First-principles data

orthorhombic Nb2TaP3 (space group Amm2, orthorhombic)
functional: GGA-PBEsol
electronic DOS in a window of about ±0.2 eV centered on the Fermi energy: 0.197 states/eV per atom

TaNbRu2 (space group P4/mmm), -0.8% biaxial strain in the (001) plane
functional: GGA-PBEsol
electronic DOS in a window of about ±0.2 eV centered on the Fermi energy: 0.863 states/eV per atom
average electron speed at the Fermi level: 4.084 10⁵ m/s
average in-plane stress (tensile positive): -2.655 GPa

TaSnS4 (space group Cmmm)
functional: r²SCAN
electronic DOS in a window of about ±0.2 eV centered on the Fermi energy: 0.259 states/eV per atom

rock-salt ScS (space group Fm-3m)
functional: WC
electronic DOS in a window of about ±0.2 eV centered on the Fermi energy: 0.540 states/eV per atom
average electron speed at the Fermi level: 7.165 10⁵ m/s
ħω_p (directional average): 6.517 eV
direction-averaged ρλ: 8.776 10⁻¹⁶ Ω m²

orthorhombic Al4NiCoRu2 (space group Cmmm, orthorhombic)
functional: r²SCAN
electronic DOS in a window of about ±0.2 eV centered on the Fermi energy: 0.422 states/eV per atom

GeGa2Te4 (space group I-4m2)
functional: PBE+rVV10L
electronic DOS in a window of about ±0.2 eV centered on the Fermi energy: 0.583 states/eV per atom

ZrAlInC (space group P-6m2)
functional: DFT-LDA
electronic DOS in a window of about ±0.2 eV centered on the Fermi energy: 0.527 states/eV per atom

orthorhombic TaTiC2 (space group Pmmn, orthorhombic)
functional: r2SCAN+SOC
electronic DOS in a window of about ±0.2 eV centered on the Fermi energy: 0.284 states/eV per atom

tetragonal Ni3Pd3FeMn (space group P4mm, tetragonal)
functional: GGA-PBEsol
electronic DOS in a window of about ±0.2 eV centered on the Fermi energy: 0.693 states/eV per atom
near-E_F spin polarization: -39.17 %
maximum spin magnetic moment on a single atom: 3.636 Bohr magnetons

tetragonal Cu4TlSe3 (space group P4/mmm, tetragonal), -3% [001] uniaxial strain, lateral dimensions fixed
functional: DFT-LDA
electronic DOS in a window of about ±0.2 eV centered on the Fermi energy: 0.321 states/eV per atom
strain energy: 4.522 meV atom⁻¹
σ (uniaxial, tension positive): -2.735 GPa

TiVO4 (space group Cmmm), -3% uniaxial strain along [010]
functional: WC
electronic DOS in a window of about ±0.2 eV centered on the Fermi energy: 0.589 states/eV per atom
near-E_F spin polarization: 99.85 %
maximum spin magnetic moment on a single atom: 0.847 Bohr magnetons

LaCo2GeSi (space group I4mm)
functional: SCAN
electronic DOS in a window of about ±0.2 eV centered on the Fermi energy: 0.601 states/eV per atom

cubic FeCo3 (space group Pm-3m, cubic)
functional: GGA-PBE
electronic DOS in a window of about ±0.2 eV centered on the Fermi energy: 1.037 states/eV per atom
average electron speed at the Fermi level: 3.348 10⁵ m/s
near-E_F spin polarization: -65.70 %
maximum spin magnetic moment on a single atom: 2.605 Bohr magnetons

rhombohedral Ru4Mn (space group R-3m, rhombohedral)
functional: DFT-LDA
electronic DOS in a window of about ±0.2 eV centered on the Fermi energy: 1.198 states/eV per atom

tetragonal VTiHf2N4 (space group P4mm, tetragonal), -3.6% [100] uniaxial strain, lateral dimensions fixed
functional: r²SCAN
electronic DOS in a window of about ±0.2 eV centered on the Fermi energy: 0.465 states/eV per atom
strain energy: 25.12 meV atom⁻¹
σ (uniaxial, tension positive): -21.39 GPa

hexagonal ordered VSe0.5S0.5 (space group P-6m2, hexagonal)
functional: GGA-PBE
electronic DOS in a window of about ±0.2 eV centered on the Fermi energy: 0.860 states/eV per atom
average electron speed at the Fermi level: 3.053 10⁵ m/s